Simulation summary

At the DFT (PBEsol) level, AuBaBi$_{2}$Pt (P2$_{1}$/m) shows a formation energy of -0.61 eV per atom.

At the rVV10 level, SeTeZr (P2$_{1}$/m) shows a formation energy of -1.07 eV per atom.

According to OFR2, CoPt2Ni (Pmm2) (remark: doubtful: it includes the strain energy of another functional's geometry) has a formation energy of -0.04 eV per atom.

At the HSE06+D3(BJ) level, a sheet of NbTe2 (P-6m2) (1 layer) (remark: doubtful: it includes the strain energy of another functional's geometry) shows a formation energy of -0.29 eV per atom.

According to DFT (PBEsol), AgIn (P2$_{1}$/m) has a formation energy of -0.03 eV per atom.

At the hybrid DFT (HSE06) level, LiO$_{2}$RbZn (I$\bar{4}$m2) shows a formation energy of -1.54 eV per atom.

At the DFT (r2SCAN) level, Bi$_{3}$InSe$_{6}$ (P2$_{1}$/m) (remark: doubtful: it includes the strain energy of another functional's geometry) shows a formation energy of -0.40 eV per atom.

At the LAK level, BiO$_{8}$SbSc$_{2}$ (Cmmm) (remark: doubtful: it includes the strain energy of another functional's geometry) shows a formation energy of -2.44 eV per atom.

According to optPBE-vdW, BBe$_{2}$H$_{3}$O$_{5}$ (P1) (remark: doubtful: it includes the strain energy of another functional's geometry) has a formation energy of -2.13 eV per atom.

According to r²SCAN+D3(BJ)-ATM, InN$_{6}$Sc$_{2}$Y$_{3}$ (Cmmm) has a formation energy of -1.69 eV per atom.

At the PET-OMAD-S (machine-learned potential) level, GaPd$_{6}$Sr$_{2}$ (C2/m) shows a formation energy of -0.57 eV per atom.

According to DFT (PBEsol), AsSn$_{2}$Te (R3m) has a formation energy of -0.13 eV per atom.

According to vdW-DF2, Y2IrNiAl (Imm2) (remark: doubtful: it includes the strain energy of another functional's geometry) has a formation energy of -0.82 eV per atom.

At the MACE-MPA-0 (machine-learned potential) level, Ni6Co2Cu3Al (Immm) shows a formation energy of -0.08 eV per atom.

According to r²SCAN+D3(BJ), Ag2TeI6 (P-31m) has a formation energy of -0.44 eV per atom.

According to DFT (PBEsol), C$_{3}$W$_{2}$Zr$_{2}$ (R$\bar{3}$m) has a formation energy of -0.56 eV per atom.

According to DFT (r2SCAN), Y2Cu2Ga (C2/c) has a formation energy of -0.44 eV per atom.

At the PET-OMat-S+D3(BJ) (machine-learned potential) level, Ga$_{2}$In$_{4}$Se$_{3}$Te$_{3}$ (Cm) shows a formation energy of -0.38 eV per atom.

According to DFT (PBEsol), MnSbTi (P4/nmm) has a formation energy of -0.37 eV per atom.

According to hybrid DFT (HSE06), ZrAgAl (Cmcm) (remark: doubtful: it includes the strain energy of another functional's geometry) has a formation energy of -0.32 eV per atom.

According to DFT (LDA), monoclinic cobalt monogermanide (remark: doubtful: it includes the strain energy of another functional's geometry) has a formation energy of -0.33 eV per atom.

According to DFT (LDA), Al5Ga3Sb4As4 (Cm) (remark: doubtful: it includes the strain energy of another functional's geometry) has a formation energy of -0.08 eV per atom.

According to DFT (r2SCAN), F$_{3}$Li$_{2}$Rb (I4/mmm) has a formation energy of -3.10 eV per atom.

According to r²SCAN+D3(BJ)-ATM+SOC, HfPt4S4Se6 (Cm) (remark: doubtful: it includes the strain energy of another functional's geometry) has a formation energy of -0.67 eV per atom.

At the DFT (PBEsol) level, MgZnV2O6 (Amm2) shows a formation energy of -2.32 eV per atom.

According to rVV10, Se$_{8}$Sn$_{2}$TaV (P$\bar{1}$) has a formation energy of -0.46 eV per atom.

According to PET-OMat-S (machine-learned potential), Al$_{2}$Hf$_{6}$N (Fm$\bar{3}$m) has a formation energy of -0.59 eV per atom.

At the r²SCAN+rVV10 level, TiMoSeTe3 (C2/m) shows a formation energy of -0.59 eV per atom.

At the DFT (r2SCAN) level, Pb2CrReO6 (Fm-3m) (remark: doubtful: it includes the strain energy of another functional's geometry) shows a formation energy of -1.70 eV per atom.

According to PET-OMAD-S (machine-learned potential), MoRe$_{2}$Ti$_{5}$ (Pmm2) has a formation energy of -0.21 eV per atom.

At the OFR2 level, N$_{6}$Sc$_{8}$Zr (R$\bar{3}$) (remark: doubtful: it includes the strain energy of another functional's geometry) shows a formation energy of -1.75 eV per atom.

At the DFT (PBEsol) level, Ag$_{2}$Al$_{5}$Cu$_{2}$Ni (Cm) shows a formation energy of -0.23 eV per atom.